formula; system; functional; remark; result
Al₂SeS; sheet; PBEsol; -; "vertical distance between the top and bottom atoms 4.842 Å; a-axis length 3.632 Å; avg. NN distance at the Al site (4 neighbors) 2.433 Å"
ZrTiP₂Cl₂; sheet, biaxially strained in plane by +1%; PBEsol; doubtful; density of states within about 0.2 eV of the Fermi energy 0.138 states/eV per atom